Ti-Zn compound Ti3Zn [I4/mmm] by DFT (r2SCAN) -> average QTAIM atomic volume of Ti 14.6 Å3, average QTAIM atomic volume of Zn 21.0 Å3
Co-Pt compound CoPt [Cm] by DFT (r2SCAN) -> μ_0M 1.06 T, spin polarization at E_F -62 %; vs experimental value: CoPt (L1_0, P4/mmm): saturation magnetisation = 1.01 T
lanthanum selenite [Pnma] by DFT (r2SCAN) -> energy separation between the two highest valence bands 0.00 eV
BaGe3O10Sc2 [P2_1/m] by hybrid DFT (HSE06) -> calculated bandgap energy 5.67 eV